DFT results

Compound	Symmetry	System	Method	Remark	Result
D022 Al3Ti	I4/mmm	-	RPBE + Boltzmann transport with electron-phonon scattering	the same calculation in r2SCAN missed its lab check	phonon-limited electrical resistivity along a at 295 K 10.5 μΩ cm; c-axis phonon-limited resistivity at 295 K 11.3 μΩ cm; phonon-limited electrical resistivity at 295 K from the direction-averaged conductivity 10.8 μΩ cm; EMFP at 295 K (ρλ product / phonon-limited resistivity) 13.6 nm
amorphous SiO2 with one OH group to six Si (modelled as Si36O75H6)	-	one H2 molecule	rev-vdW-DF2 on r²SCAN+rVV10 geometries	not checked against measurements; the glass is a bond-switching model	ΔE_sol (free gas → lowest-energy site, negative if exothermic, median over 5 cells) -0.14 eV